Calculated properties

wurtzite AlN (#186), complex of an Y dopant on an Al site and a N vacancy defect (Y_Al–Vac_N), charge -1, spin 1, about Cs symmetry, nucleus: Al with 4 N at 1.86 to 1.90 Å, 5.32 Å from the atom with the most spin, mean of 2 alike / PBEsol on HSE06 geometries (remark: the ground state is unsure; the isotropic part lacks core polarization) / ²⁷Al isotropic hyperfine coupling constant: 17.1 MHz / b(²⁷Al) = (A_∥ − A_iso)/2: 1.03 MHz
sapphire (Al2O3), complex of a Hf dopant on an Al site and a Mg dopant on an Al site (Hf_Al–Mg_Al), charge -1, spin 1/2, about C3 symmetry, nucleus: Al with 6 O at 1.86 to 1.99 Å, 3.73 Å from the atom with the most spin / r2SCAN on HSE06 geometries (remark: the isotropic part lacks core polarization) / ²⁷Al isotropic hyperfine coupling constant: 4.05 MHz / b(²⁷Al) = (A_∥ − A_iso)/2: 1.17 MHz